First-principles data

HfSnZnN in Cmcm
functional: SOGGA11
electronic density of states near the Fermi level (within about 0.4 eV): 0.357 states/eV per atom

(11-20) InAl3P2Sb2 surface in R3m, film thickness 4.2 Å
functional: HSE
specific surface energy: 0.50 J/m^2

In3SnBi in P-1, Pb_Sn center, 1 in every 6 substituted
functional: vdW-DF2
remark: doubtful: it includes the strain energy of another functional's geometry
energy of substitution: -0.20 eV

(110) PbBrI surface in Pnma, film thickness 10.0 Å
functional: GGA-PBEsol
IP: 5.95 eV

(101) FeRh4 surface in I4/mmm, film thickness 7.9 Å
functional: BEEF-vdW
remark: not the ground state
work function: 4.69 eV

Ti6In2O in Fm-3m, (111) surface, 19.1 Å film
functional: GGA-PBEsol
specific surface energy: 2.11 J/m^2

NaCl-type HgTe
functional: OFR2
calculated bandgap energy: 0.00 eV
experimental value: HgTe (zincblende, F-43m): band gap 0.0 eV (298 K, zero-gap, direct)

RuRh4Pt4 in I4/mmm
functional: GGA-PBEsol
elastic constant C33: 451.6 GPa
elastic constant C44: 164.9 GPa
Hill-averaged Poisson ratio: 0.296
polycrystalline longitudinal elastic wave velocity vl: 5.350 km/s
polycrystalline shear wave velocity: 2.880 km/s
θD from the mean sound velocity: 395.8 K

SnSi6C2Ge5 in P1, Sb_Ge center (site 1 of 5), 1 in every 10 substituted
functional: HSE
energy of substitution: 1.02 eV

(001) Pt8Ni surface in I4/mmm, film thickness 7.7 Å
functional: r2SCAN+rVV10
electronic density of states near the Fermi level (within about 0.2 eV): 1.203 states/eV per atom
spin polarisation in the vicinity of the Fermi level: -18.24 %
max. atomic spin moment ms: 1.183 μ_B

(010) In2AlNP2 surface in Imm2, film thickness 5.9 Å
functional: SevenNet-0 (machine-learned potential)
specific surface energy: 0.60 J/m^2

(001) B1 USb surface, film thickness 15.2 Å
functional: LDA
work function: 4.01 eV